Simulation summary

Within r²SCAN+rVV10 with HSE06 band edges, P4mm BaTiO3(100) on Fm-3m PbS(110) (remark: this method missed its lab check) is found to have a conduction offset (film less substrate) of 0.41 eV.

Cs₃KAu₂O (Immm) was studied in r2SCAN, where its quadrupole coupling size (Au) equals 28.1 MHz and its highest NQR line (Au) equals 15.0 MHz.

Within r²SCAN with spin–orbit coupling, ScMgTi (P4/nmm) is found to have an orbital moments (spins along [110], Ti) of -0.013 μB.

Na₂LiHgF₆ (P1) was studied in r2SCAN, where its field gradient Vzz (Hg) equals -15.8 ×10²¹ V/m² and its field gradient's asymmetry (Hg) equals 0.16.

Ca2VWO6 (I4/m) was studied in HSE06, where its computed least direct gap equals 1.32 eV.

AuRhSnS₃ (Cmcm) was studied in r2SCAN, where its field gradient Vzz (Au) equals -30.2 ×10²¹ V/m², its field gradient's asymmetry (Au) equals 0.96, its quadrupole coupling size (Au) equals 399 MHz and its highest NQR line (Au) equals 229 MHz.

Within HSE06, the point defect O_P in ZnIn₂SnP₄ (I-42m) is found to have a transition level above valence band (+1/-1) of 1.05 eV and a transition level below conduction band (+1/-1) of 0.41 eV.

LaNi12 (I4/mmm) was studied in r²SCAN with spin–orbit coupling, where its magnetic anisotropy constant equals 0.44 MJ/m³, its magnetic anisotropy energy equals 0.036 meV per magnetic atom, its magnetic anisotropy field equals 2.1 T, its magnetic hardness parameter equals 1.40 and its bound on the energy product equals 56 kJ/m³.

Fe₄Pt₅ (I4/mmm) was studied in r2SCAN, where its field gradient's asymmetry (Fe) equals 0.01.

Cr3SeBr7 (P3m1) was studied in r²SCAN with spin–orbit coupling, where its magnetic anisotropy constant equals 0.0067 MJ/m³ and its magnetic anisotropy energy equals 0.0039 meV per magnetic atom.

Within r2SCAN, In6Sn (R-3) is found to have an energy above hull of 37 meV/atom.

Within r²SCAN shifted to the HSE06 gap, Na₃CrN₃ (Cmc2₁) is found to have a direct absorption at 589 nm of 23 per μm.